## Ni2Al3 (P-3m1), Cl bound to the Ni vacancy
PBEsol on rescaled r2SCAN geometries results
remark: not checked against measurements; the lowest interstitial has a host atom off its site, which may take a high barrier to reach; in the undisturbed crystal it would dissolve less, bind to vacancies much more strongly and perhaps move faster
log10 of the vacancies per host atom needed to trap half of the Cl (100 °C): -17.5
log10 of the vacancies per host atom needed to trap half of the Cl (400 °C): -9.6
log10 of the vacancies per host atom needed to trap half of the Cl (800 °C): -5.9